Simulation summary

Q: What does RPBE//rev-vdW-DF2 give for the surface reaction N2H4* + CH3O* ⟶ CH3OH* + NH2NH* on the Hf/N-terminated HfN(100) slab (remark: not checked against measurements)?
A: The ΔE of reaction with adsorbates at infinite separation is 0.69 eV.

Task: estimate the r2SCAN+rVV10//rev-vdW-DF2 result for CHCHCHC* → CCHCHC* + H* on Ir(100) (remark: not checked against measurements).
Answer: ΔE of reaction with adsorbates at infinite separation -0.32 eV

Q: What does RPBE//r2SCAN+rVV10 give for the reaction GeH4(g) → GeH3* + H* (dissociative adsorption) at the two atoms of one dimer (bare As and bare As) on adsorbate-free c(4×4)β GaAs(001) (dimer at the centre of its block, simulation cell of 1.28 nm²) (remark: not checked against measurements; other bonds change too)?
A: The reaction energy relative to the separated reactants is 1.10 eV.

Task: estimate the rev-vdW-DF2 result for decomposition of adsorbed Al(C2H5)3F to adsorbed Al(C2H5)2F and adsorbed C2H5 on Al/Ru-terminated RuAl(110) (remark: this method puts whole depositions too far uphill; a bond is so stretched that an adsorbate may be little more than its pieces).
Answer: ΔE of reaction with adsorbates at infinite separation -0.63 eV

Task: estimate the rev-vdW-DF2//r2SCAN+rVV10 result for the etch step (*N)2(*NH)Si(NH2) + HF(g) → (*N)(*NH)SiF(NH2) + *NH (HF breaking the Si-N back bond (to *N)) on NH2/NH-terminated a-Si3N4 (4.3 NH2 nm⁻², 4.3 NH nm⁻²) (initial coordination shell of the reacting Si: 4 N at 1.71, 1.71, 1.81 and 1.85 Å, scissile bond 1.85 Å, supercell area 1.16 nm²) (remark: not checked against measurements; its edge-sharing tetrahedra may be unusually reactive; one patch of a glass that a learned potential made; one site of one small amorphous model; the surface is metastable, as it has a lower form).
Answer: reaction energy from separated reactants to product -1.92 eV

Task: estimate the rev-vdW-DF2//r2SCAN+rVV10 result for the ligand transfer F* + CF3COOH → CF3COO* + HF, which hands CF3COO to a top Hf atom (originally bonded to 5 F and 3 O) on fluorinated m-HfO2(-111) with 18.3 F/nm² (lateral cell area of 1.31 nm²) (remark: not checked against measurements; the ligand ends on another atom; the starting site has a lower form; the surface is metastable, as it has a lower form).
Answer: energy of reaction between the separated reactants and the separated products -0.21 eV

Task: estimate the rev-vdW-DF2 on r2SCAN+rVV10 geometries result for the reaction Ti-O + NH3 → Ti-NH2 + H-O of one molecule with one Ti-O bond in amorphous phase of SrTiO3 (one reaction site chosen for a low transition state: 1.77 Å bond, attacked Ti 5-fold coordinated by O, leaving O linked to 1 Ti and 3 Sr, making angles of 91°, 100° and 147° with the bond) (remark: the same calculation in r2SCAN+rVV10 missed its lab check on reaction energies; a learned potential made the glass; other bonds change too; the search is unsure in glasses with a metal; the attacked bond doesn't fully break).
Answer: reaction energy ΔE referenced to the isolated molecule and the bare glass, negative if favorable 0.26 eV

Q: What does r2SCAN+rVV10//rev-vdW-DF2 give for the reaction cyclo[CH(SiI3)CHCHCHCH]* → cyclo[CH(SiI2)CHCHCHCH]* + I* on Si-terminated Mo5Si3(110) (remark: not checked against measurements)?
A: The ΔE of reaction with adsorbates at infinite separation is -1.82 eV.

Task: estimate the r2SCAN+rVV10//rev-vdW-DF2 result for the reaction Al(CH3CH(CH2)CH3)(acac)* → Al(CH3CH(CH2)CH3)* + acac* on Al-terminated NiAl(100) (acac: acetylacetonate) (remark: this method puts whole depositions too far uphill).
Answer: ΔE of reaction with adsorbates at infinite separation 0.25 eV

Q: What does RPBE//rev-vdW-DF2 give for the reaction cyclo[CCH2CH2CHCHCH2CH2CH]* → cyclo[CCH2CHCHCHCH2CH2CH]* + H* on Al/Cu-terminated θ-CuAl2(101) (remark: not checked against measurements)?
A: The ΔE of reaction with adsorbates at infinite separation is 0.51 eV.

Task: estimate the RPBE//rev-vdW-DF2 result for the reaction Al(CH3)3* → Al(CH3)2* + CH3* on Al-terminated Al3Ti(110) precovered with 10.0 Cl per nm² (1.4 nm² cell) (remark: this method puts whole depositions too far uphill; the surface itself rearranges; the layer rearranges into a lower form than its reference; an adsorbed state may be short-lived; the layer has a lower arrangement that the search missed; may include a further rebuilding of the surface).
Answer: ΔE of reaction with adsorbates at infinite separation 0.40 eV

Q: What does r2SCAN+rVV10 give for the reaction In-O + H2 → In-H + H-O of one molecule with one In-O bond in amorphous InGaZnO4 (at one 2.19 Å bond picked as typical, with the attacked In bonded to 6 O, and the leaving O to 4 In at angles of 108°, 112° and 139° to the bond) (remark: this method missed its lab check on reaction energies; a learned potential made the glass; other bonds change too; the search is unsure in glasses with a metal; reducing the cations instead may be far more favourable)?
A: The reaction energy ΔE referenced to the isolated molecule and the bare glass, negative if favorable is 1.30 eV.

Q: What does rev-vdW-DF2 give for the reaction AlH3F* → AlH2F* + H* on Al-terminated D023-ZrAl3(110) (remark: this method puts whole depositions too far uphill)?
A: The ΔE of reaction with adsorbates at infinite separation is -0.28 eV.

Task: estimate the HSE06-D3(BJ)//r2SCAN+rVV10 result for the etch step (*Si)2SiCl2 → the surface without it + SiCl2(g) (SiCl2 leaving; once the site has reacted with 1 HCl) on Si0.5Ge0.5(100)-(2×1):Cl (one Cl per dimer atom) (at the Si that starts bonded to Cl at 2.06, Cl at 2.07, Si at 2.36 and Si at 2.38 Å, whose 2.36 Å bond breaks, whose 2.38 Å bond breaks, 1.22 nm² cell) (remark: r2SCAN+rVV10 missed its lab check on desorption; includes the strain of a crowded layer; one random arrangement of the alloy; other bonds change too).
Answer: reaction energy E_rxn with the separated products as the final state 3.24 eV and desorption energy of the gas-phase product 0.92 eV

Task: estimate the r2SCAN+rVV10//rev-vdW-DF2 result for CH3N(C)CHCH(O)N(CH2)CH3* → CH3N(C)CHCH(O)N(CH)CH3* + H* on Co(0001) (remark: not checked against measurements; its magnetic state may differ from rev-vdW-DF2's).
Answer: ΔE of reaction with adsorbates at infinite separation -0.07 eV

Task: estimate the r2SCAN+rVV10 result for the reaction O-H* + Mn(iPr-amd)2 → O-Mn(iPr-amd)* + HiPr-amd (first ligand exchange; iPr-amd = N,N'-diisopropylacetamidinato) on α-cristobalite SiO2(101) with 4.9 single Si-OH groups per nm² (1.63 nm² slab cell) (remark: not checked against measurements; a second program differs on some of this step's energies).
Answer: E(separated products) − E(separated reactants) -0.81 eV, reaction energy from separated reactants to adsorbed products, before desorption -1.69 eV and product desorption energy 0.87 eV

Task: estimate the optB88-vdW//rev-vdW-DF2 result for I elimination from cyclo[CH(SiI)CHCHCHCH]* to cyclo[CH(Si)CHCHCHCH]* + I* on C49-TiSi2(021) with Si termination (axes a < c < b) (remark: not checked against measurements).
Answer: ΔE of reaction with adsorbates at infinite separation -0.40 eV

Q: What does optB88-vdW//rev-vdW-DF2 give for Ta(CH3O)5(NH2)* → Ta(CH3OH)(CH3O)4(NH)* on the N-terminated ε-TaN(10-11) surface (remark: this method puts whole depositions too far uphill)?
A: The ΔE of reaction with adsorbates at infinite separation is 0.10 eV.

Task: estimate the r2SCAN+rVV10 result for the reaction Zn-O + HCl → Zn-Cl + H-O of one molecule with one Zn-O bond in amorphous Zn2SiO4 (at one 1.95 Å bond picked as typical, with the attacked Zn bonded to 4 O, and the leaving O to 1 Si and 2 Zn at angles of 109° and 135° to the bond) (remark: this method missed its lab check on reaction energies; a learned potential made the glass; other bonds change too; the search is unsure in glasses with a metal; the molecule falls apart with no barrier).
Answer: reaction energy ΔE referenced to the isolated molecule and the bare glass, negative if favorable 0.70 eV

Task: estimate the RPBE//rev-vdW-DF2 result for HCOOH(ads) → CHOH(ads) + O(ads) on Me-amd-precovered (2.5 nm⁻²) Rh(111) (1.57 nm² cell, Me-amd: N,N'-dimethylacetamidinate) (remark: not checked against measurements).
Answer: ΔE of reaction with adsorbates at infinite separation 0.67 eV

Q: What does r2SCAN+rVV10//rev-vdW-DF2 give for the dissociation of adsorbed Al(N(CH3)2)3Cl into adsorbed Al(N(CH3)2)3 and adsorbed Cl on Al/Cu-terminated η2-CuAl(001), indexed with b < c < a (remark: this method puts whole depositions too far uphill)?
A: The ΔE of reaction with adsorbates at infinite separation is 0.38 eV.

Task: estimate the RPBE//r2SCAN+rVV10 result for the ligand transfer F* + GaCl3 → Cl* + GaFCl2, which hands Cl to a top Al atom (originally bonded to 3 O and 3 F) on fluorinated α-Al2O3(0001) with 15.3×10¹⁴ F/cm² (lateral cell area of 1.37 nm²) (remark: not checked against measurements; a surface atom is also pulled from its site; the product has a lower form).
Answer: energy of reaction between the separated reactants and the separated products 2.29 eV and E_des of the gaseous product 0.30 eV

Task: estimate the ωB97M-V//r2SCAN+rVV10 result for the reaction Cl* + H* → HCl(g) (recombinative desorption) at two bonded surface atoms (In-Cl and N-H) on InN (11-20) surface, otherwise clean (1.40 nm² slab cell) (remark: not checked against measurements).
Answer: energy change of reaction, final state = separated products 2.81 eV

Q: What does HSE06-D3(BJ)//r2SCAN+rVV10 with a ωB97M-V cluster correction give for the etch step (*Ge)GeF3 + H(g) → *Ge• + GeHF3(g) (H• breaking the last Ge-Ge back bond; once the site has reacted with 2 F2) on Ge(110):F with one F per top Ge (lateral cell area of 1.36 nm²) (remark: not checked against measurements; other bonds change too)?
A: The energy of reaction between the separated reactants and the separated products is -1.85 eV, the reaction energy from the separated reactants to the adsorbed products, before desorption is -2.40 eV and the E_des of the gaseous product is 0.55 eV.

Task: estimate the RPBE//rev-vdW-DF2 result for the elementary step CHCHN* + * → C2H2* + N* on Ni2Al3(10-11) with Al termination (remark: not checked against measurements).
Answer: ΔE of reaction with adsorbates at infinite separation -0.97 eV

Task: estimate the RPBE//rev-vdW-DF2 result for the reaction Co(CH3N(CH2)CH2CH2N(CH3)CH3)* → Co* + CH3N(CH2)CH2CH2N(CH3)CH3* on Al/Co-terminated CoAl(110) precovered with 2.2 I per nm² (simulation cell of 0.91 nm² in the surface plane) (remark: this method puts whole depositions too far uphill).
Answer: ΔE of reaction with adsorbates at infinite separation 0.73 eV

Q: What does rev-vdW-DF2 give for decomposition of adsorbed SiF2CH3 to adsorbed CH3 and adsorbed SiF2 on Si/Ti-terminated Ti5Si3(0001) (remark: not checked against measurements; the program warned about an electronic state)?
A: The ΔE of reaction with adsorbates at infinite separation is -0.39 eV.

Task: estimate the RPBE//rev-vdW-DF2 result for the elementary step CH3CH2I* → CH3CHI* + H* on Cl-covered Ru(0001) with 5.9 preadsorbed Cl atoms per nm² (simulation cell of 1.02 nm² in the surface plane) (remark: not checked against measurements).
Answer: ΔE of reaction with adsorbates at infinite separation 0.92 eV

Task: estimate the rev-vdW-DF2 on r2SCAN+rVV10 geometries result for the reaction Si-Si + HCl → Si-Cl + H-Si of one molecule with one Si-Si bond in amorphous SiOₓ with x = 1.75 (modelled as Si40O70) (at one 2.3 Å bond picked for a low product, with the attacked Si bonded to 3 O and 1 Si, and the leaving Si to 3 O and 1 Si at angles of 110°, 110° and 111° to the bond) (remark: the same calculation in r2SCAN+rVV10 missed its lab check on reaction energies; the glass is a bond-switching model).
Answer: reaction energy ΔE referenced to the isolated molecule and the bare glass, negative if favorable -0.72 eV

Q: What does PBE0-D3(BJ) on r2SCAN+rVV10 geometries give for the reaction Si-C + H2S → Si-SH + H-C of one molecule with one Si-C bond in Si42C10O64 model of amorphous silicon oxycarbide containing 9 at.% carbon and no hydrogen (search over bonds of this kind, lowest result) (remark: the same calculation in r2SCAN+rVV10 missed its lab check on reaction energies; the glass is a bond-switching model)?
A: The reaction energy ΔE referenced to the isolated molecule and the bare glass, negative if favorable is -2.04 eV.

Task: estimate the rev-vdW-DF2 result for the decomposition of SiH2Cl2* to SiH2Cl* + Cl* over silicon-terminated CoSi2(111) with preadsorbed cobalt (5.4 atoms/nm²) (simulation cell of 1.12 nm² in the surface plane) (remark: not checked against measurements; an adsorbed state may be short-lived; it may split as it lands).
Answer: ΔE of reaction with adsorbates at infinite separation -0.35 eV

Q: What does RPBE//rev-vdW-DF2 give for the elementary step SiHCl3(ads) → SiHCl2(ads) + Cl(ads) on NiSi(111) terminated by both Ni and Si, at a 1-dimethylamino-2-propoxide precoverage of 1.9 nm⁻² (1.54 nm² cell, dmap: 1-dimethylamino-2-propoxide) (remark: not checked against measurements; the layer has a lower arrangement that the search missed)?
A: The ΔE of reaction with adsorbates at infinite separation is -1.26 eV.